Computed values

We ran PBEsol on randomly placed Cl atoms on N sites in Ta2N (P-3m1) (6.1 per 100 lattice sites, or 18% of the N sites) (remark: many defects may have changed form on relaxing; not fully relaxed) and found that its typical Cl–Cl nearest-neighbor distance is 2.74 Å, its typical separation of Cl from its nearest N neighbour is 2.95 Å, its typical separation of Cl from its nearest Ta neighbour is 2.41 Å, its typical N–N nearest-neighbor distance is 3.06 Å, its typical separation of N from its nearest Ta neighbour is 2.15 Å and its typical Ta–Ta nearest-neighbor distance is 2.81 Å.
When random substitution of rhodium by chlorine in RhAl (rhodium aluminide) (Pm-3m) (6.1 defects per 100 lattice sites, i.e. 12% of the Rh sublattice) is calculated with PBEsol (remark: many defects may have changed form on relaxing), the typical Cl–Cl nearest-neighbor distance is 2.86 Å, the typical separation of Cl from its nearest Rh neighbour is 2.50 Å, the typical separation of Cl from its nearest Al neighbour is 2.33 Å, the typical Rh–Rh nearest-neighbor distance is 2.94 Å, the typical separation of Rh from its nearest Al neighbour is 2.51 Å and the typical Al–Al nearest-neighbor distance is 2.90 Å.
When random substitution of nitrogen by chlorine in TaN (tantalum nitride) (Fm-3m) (5.8 defects per 100 lattice sites, i.e. 12% of the N sublattice) is calculated with PBEsol (remark: the perfect host distorts too; the lattice partly rebuilt itself on relaxing; a cell changed shape, which a film might not allow), the typical Cl–Cl nearest-neighbor distance is 2.95 Å, the typical separation of Cl from its nearest N neighbour is 2.80 Å, the typical separation of Cl from its nearest Ta neighbour is 2.47 Å, the typical N–N nearest-neighbor distance is 2.86 Å, the typical separation of N from its nearest Ta neighbour is 2.13 Å and the typical Ta–Ta nearest-neighbor distance is 2.79 Å.
We ran PBEsol on random substitution of nitrogen by chlorine in ZrN (zirconium nitride) (Fm-3m) (5.8 defects per 100 lattice sites, i.e. 12% of the N sublattice) and found that its typical Cl–Cl nearest-neighbor distance is 3.10 Å, its typical separation of Cl from its nearest N neighbour is 3.17 Å, its typical separation of Cl from its nearest Zr neighbour is 2.46 Å, its typical N–N nearest-neighbor distance is 3.20 Å, its typical separation of N from its nearest Zr neighbour is 2.21 Å and its typical Zr–Zr nearest-neighbor distance is 3.08 Å.